- monoclinic Hf₅TaC₆ (space group C2/m, no. 12), dilute oxygen replacing carbon: r²SCAN solution energy referenced to the solute chemical potential at saturation 0.31 eV, volume change of the host lattice -0.4 Å³ per solute atom